Simulation summary

1. Si₃H₈(ads) → SiH₃SiH₂SiH₂(ads) + H(ads) on Si-terminated RhSi(011) (MnP type, axes b < a < c): harmonic transition-state theory on rev-vdW-DF2 (remark: this method missed its lab check on barriers; it probably has a faster way to split; no saddle, as the path falls straight to the products) log10 of the forward rate constant in s⁻¹ (200 °C) 12.1, log10 of the forward rate constant in s⁻¹ (300 °C) 12.3, log10 of the forward rate constant in s⁻¹ (400 °C) 12.5, log10 of the backward rate constant in s⁻¹ (300 °C, per site at unit coverages) 2.5, log10 of the reaction probability per collision from the gas (300 °C) 0.0
2. a 3-atom Co cluster on Ru(0001), with a full layer of H in fcc hollows, lowest form found, including any reaction with the surface: r2SCAN+rVV10 (remark: this method missed its lab check; it reacts with the surface, and a lower structure may well be missing) binding energy per atom against isolated adatoms (positive if bound) 0.78 eV, binding energy per atom against free atoms (positive if bound) 3.94 eV
3. gas-phase reaction GaEt3 + NH3 → GaEt2(NH2) + C2H6: PBE0-D3(BJ) (remark: not checked against measurements; the barrier from the reactants' complex may be much higher) activation enthalpy at 298 K (one step, from separated reactants) 55.6 kJ/mol, activation entropy at 298 K and 1 bar (one step, from separated reactants) -150 J/(mol K)
4. clean Si(001)-(2×1), reaction Ge2H6(g) → Ge2H5* + H* (dissociative adsorption; Ge2H5 goes to the Ge atom and H to the Si atom) at the two atoms of one dimer (bare Si and bare Ge), surface supercell of 2.36 nm²: transition-state theory on RPBE//r2SCAN+rVV10 (remark: r2SCAN+rVV10 missed its lab check on barriers; a barrierless path may exist) log10 of the rate of crossing the barrier in s⁻¹ (from the gas at 1 Torr, per free site, 400 °C) -1.8, log10 of the rate of crossing the barrier in s⁻¹ (from the gas at 1 Torr, per free site, 600 °C) -1.0, log10 of the rate of crossing the barrier in s⁻¹ (from the gas at 1 Torr, per free site, 800 °C) -0.5, log10 of the rate of crossing the barrier in s⁻¹ (from the gas at 1 Torr, per free site, 1000 °C) -0.1
5. monoclinic hafnium oxide, Hf-site Ir (Ir_Hf), net magnetization 1 μB (q = -4), 0 μB (q = -5), metastable geometry for q = -5: DD-r2SCAN (remark: one charge is never the lowest (negative U); an unsure charge correction) transition level above valence band (-4/-5) 5.80 eV, transition level below conduction band (-4/-5) 0.78 eV
6. isolated system of one neutral lithium atom and one neutral barium atom, b = 0 trajectory on the lowest electronic state found, as a function of relative translational energy: scalar-relativistic ωB97M-V (remark: not checked against measurements) distance of closest approach (at 1 eV) 2.466 Å, distance of closest approach (at 3 eV) 1.919 Å, distance of closest approach (at 10 eV) 1.473 Å, distance of closest approach (at 30 eV) 1.139 Å, distance of closest approach (at 100 eV) 0.799 Å, distance of closest approach (at 300 eV) 0.558 Å
7. Hf₀.₅Zr₀.₅O₂ in space group Pca2₁ (No. 29), (011)-oriented film at +1% biaxial strain, single Hf₁₆Zr₁₆O₆₄ special quasirandom structure: r2SCAN+rVV10 density 8.174 g/cm³, effective polar phonon frequency 300 cm-1
8. AlN, layered hexagonal, buckling suppressed by constraint, Y dopant on 16.7% of cation sites, epitaxially strained to the (0001) plane of the wurtzite phase at +3% biaxial strain, single Al₄₀Y₈N₄₈ SQS: DFT-r2SCAN (remark: not checked against measurements) energy relative to the wurtzite film 229.3 meV per formula unit
9. cleavage of the Ge-H bond in GeH(GeH₃)₂-H (Ge cluster model) by aqueous OH⁻, 2 additional explicit water molecules, 1 M etchant, associative mechanism: r2SCAN-D4/SMD//B3LYP-D4 (remark: this method missed its lab check) Gibbs energy of the reactant complex relative to the separated reactants (25 °C) 28.4 kJ/mol, Gibbs energy of the first transition state relative to the separated reactants (Ge-O forms, 25 °C) 80.3 kJ/mol, Gibbs energy of the first intermediate relative to the separated reactants (adduct, 25 °C) 79.0 kJ/mol, Gibbs energy of the second intermediate relative to the separated reactants (with the bond broken and a new group on the center, 25 °C) 101.5 kJ/mol, Gibbs energy of the third transition state relative to the separated reactants (H transfer, 25 °C) 94.7 kJ/mol, Gibbs energy of the product complex relative to the separated reactants (25 °C) 10.8 kJ/mol
10. gallium nitride (GaN), interstitial Ru (Ruᵢ), net magnetization 1 μB (q = +1), 0 μB (q = 0), metastable geometry for q = +1: HISS + one-dimensional multiphonon theory with HSE06 coupling (remark: one charge is never the lowest (negative U); the spin is unsure; other routes probably dominate; such values missed their lab check badly, and real capture can be far faster) direct multiphonon capture cross-section at 300 K (electron capture at charge +1) 1.4e-16 cm²
11. Al₂O₃ on the cation-terminated In₀.₅Ga₀.₅As(001) surface, O atom (bonded to 3 Al at 1.74 to 1.87 Å; 5.4 Å into the amorphous Al2O3 from the interface) in a stack: HSE06 ΔSCF (remark: atoms' shifts narrowly missed their lab check; one small model of the interface; the alloy is an ordered stand-in) core-level O 1s binding-energy shift (relative to the mean line inside the amorphous Al2O3) -0.49 eV
12. H-transfer step from adsorbed CHNH₂ to the Ni(111) surface, CHNH₂* → CHNH* + H*: optB88-vdW//rev-vdW-DF2 (remark: the same calculation in rev-vdW-DF2 missed its lab check) activation barrier from the adsorbed reactant 0.94 eV